First-principles data

## monoclinic Mg₂Cd₄Se₂S₃Te (Cm, no. 8)
PBEsol+D3(BJ) results
remark: doubtful: it includes the strain energy of another functional's geometry
mixing enthalpy with respect to Cm Mg₂Cd₄Se₅Te and Cm Mg₂Cd₄S₅Te: -2.792 meV/atom